Computed values

* normal Si-Si bond near the interface between Si(001) and SiO2, 0.2 Å into the amorphous SiO2 from interface 2, total charge 0, reaction: Si-Si + HCl → Si-Cl + H-Si: r2SCAN meta-GGA (remark: one path at one site in one model; an end point may not be fully relaxed; more than one step, with one saddle converged; not checked against measurements) forward activation energy 2.64 eV
* regular zinc-oxygen bond near the interface of amorphous SiO2 on amorphous InGaZnO4, 0.6 Å into the amorphous SiO2 from interface 1, total charge 0, reaction: Zn-O + HCl → Zn-Cl + H-O: r²SCAN+rVV10 (remark: one path at one site in one model; not checked against measurements) forward activation energy 2.52 eV, reverse barrier 0.38 eV, ΔE_rxn 2.13 eV
* regular Si-O bond near the interface of nitrided SiO2 on 4H-SiC(11-20), 0.7 Å into the amorphous SiO2 from interface 1, total charge 0, reaction: Si-O + H2 → Si-H + H-O: HSE06 hybrid DFT (remark: one path at one site in one model; not checked against measurements) forward activation energy 2.41 eV, reverse barrier 0.60 eV, ΔE_rxn 1.81 eV
* near-interface oxygen vacancy in a-Al2O3/a-InGa3Zn2O8, 4.9 Å into the amorphous InGa3Zn2O8 from interface 1, total charge +2, reaction: H in the O vacancy + H on a nearby anion → the vacancy + H2: HSE06 hybrid DFT (remark: one path at one site in one model; not checked against measurements) forward activation energy 1.07 eV, reverse barrier 0.08 eV, ΔE_rxn 0.99 eV
* normal Ge-Ge bond near the interface between Ge(001) and GeO2, 1.1 Å into the Ge from interface 1, total charge 0, reaction: Ge-Ge + H2 → Ge-H + H-Ge: RPBE (remark: one path at one site in one model; the reactants have a lower arrangement; not checked against measurements) forward activation energy 2.06 eV, ΔE_rxn 0.65 eV
* a Ge dangling bond (backed by two Ge and one O) near the interface of Al2O3 on Ge(001), 0.3 Å into the Ge from interface 2, the lower (001) face of Ge against Al2O3, total charge +1, reaction: Ge-H + H on an anion → bare Ge + H2: HISS (remark: one path at one site in one model; not checked against measurements) forward activation energy 1.54 eV
* N vacancy near the Si3N4/polar-Al0.25Ga0.75N interfaces, 3.4 Å into the amorphous Si3N4 from interface 1, the metal face, (0001), of Al0.25Ga0.75N against Si3N4, total charge +2, reaction: H in the N vacancy → the vacancy + H on a nearby anion: HSE06 hybrid DFT (remark: one path at one site in one model; not checked against measurements) forward activation energy 1.50 eV, reverse barrier 1.92 eV, ΔE_rxn -0.41 eV
* V_O near the m-ZrO2(001)/a-SiO2 interface, 0.2 Å into the monoclinic ZrO2 from interface 1, total charge +1, reaction: H in the O vacancy → the vacancy + H on a nearby anion: HSE06 hybrid DFT (remark: one path at one site in one model; a route with other bond changes is lower; not checked against measurements) forward activation energy 2.44 eV, reverse barrier 0.64 eV
* Si dangling bond with three Si back-bonds in the near-interface region of Si(001) covered by HfO2, 0.6 Å into the Si from interface 1, the upper (001) face of Si against HfO2, total charge 0, reaction: Si• + H2O → Si-OH + H: r²SCAN+rVV10 (remark: one path at one site in one model; the released atom ends up bonded, not free; an end point may not be fully relaxed; more than one step, with one saddle converged; not checked against measurements) forward activation energy 1.46 eV, reverse barrier 1.18 eV
* regular O atom near the interface of HfO2/SiO2 on Si(001), 1.3 Å into the amorphous SiO2 from interface 1, the upper (001) face of Si against SiO2, total charge +1, reaction: H in a bond of the channel → H on the interface's O: HSE06 hybrid DFT (remark: one path at one site in one model; the reactants have a lower arrangement; not checked against measurements) forward activation energy 1.69 eV, ΔE_rxn 0.21 eV
* nitrogen vacancy near the interface of silicon (001) with Si3N4, 0.1 Å into the Si from interface 1, total charge +1, reaction: among the atoms of the N vacancy + H2, a step that breaks H-H and forms Si-H and Si-H: HSE06 hybrid DFT (remark: one path at one site in one model; a more direct path may be much lower; not checked against measurements) forward activation energy 0.33 eV, reverse barrier 2.29 eV
* Si dangling bond (back-bonded to two Ge and one Si) near the HfO2/SiO2/Si0.75Ge0.25(001) interface with Si0.75Ge0.25 strained to Si, 0.6 Å into the Si0.75Ge0.25 from interface 4, the lower (001) face of Si0.75Ge0.25 against SiO2, total charge 0, reaction: Si-H → bare Si + H on a nearby anion: HSE06 hybrid DFT (remark: one path at one site in one model; this method missed its lab check) forward activation energy 2.25 eV